Computed values

At the GW (G0W0@PBE) level, Bi1 Ge2 S5 Sc1 (#156) shows a theoretical lowest direct band-gap energy E_dir of 1.186 eV.

At the PBEsol level, rhombohedral perovskite lanthanum chromite (+1.5% [0001] uniaxial strain) shows a theoretical Eg of 1.31 eV. As measured, unstrained LaCrO3 (Pnma) has a band gap of 3.21 eV (powder).

At the PBE level, Cr1 In1 O3 (#33) (ferromagnetically ordered) shows a unit cell dimension a of 5.403 Å, a b of 5.279 Å, a c-axis lattice parameter of 7.609 Å, a calculated density of 6.574 g/cc and a mean NN distance of 2.025 Å.

At the PBEsol level, a sheet of TiTe2 shows a mean density of states in a window of roughly ±0.2 eV centred on EF of 0.475 states/eV per atom.

At the vdW-DF-cx level, Al1 Ga1 Sb2 (#8) shows a volume per atom of 29.7 Å3/atom.

At the PET-MAD-S 1.6 (machine-learned potential) level, monoclinic NiTi (biaxially strained by -4.5% in the (010) plane, cell otherwise fixed) shows a strain energy Es of 58.14 meV/atom and an average in-plane normal stress (+ tensile, − compressive) of -16.71 GPa.

According to SevenNet-l3i5 (machine-learned potential), S1 Se1 Sn2 (#166) has an E_f of -0.42 eV atom⁻¹.

According to vdW-DF, O6 Sc1 Ti2 Y1 (#156) has a total magnetic moment per atom of 0.20 Bohr magnetons per atom.